Computed values

rVV10 run on C4H6S2 (Fdd2) finished: electron effective mass = 1.10 m_e
DFT-PBEsol run on chalcopyrite CdGeAs2 (I-42d), -3.6% biaxial strain in the (100) plane finished: strain energy per atom = 17.79 meV per atom, mean in-plane stress σ_∥ (positive = tensile) = -3.217 GPa